r2SCAN+rVV10 run on hexagonal ZnO(0001)A covered by wurtz-stannite AgCd2GaS4(110), fit 2 finished: ideal work of separation (W_sep) = 1.29 J m⁻², shortest distance across the interface = 2.24 Å, interface dipole Δ = 1.34 eV
r2SCAN+rVV10 run on tetragonal MoSi2(001) covered by fcc Th(100) finished: ideal work of separation (W_sep) = 3.46 J m⁻², shortest distance across the interface = 2.82 Å, Φ(film) − Φ(substrate) = -1.16 eV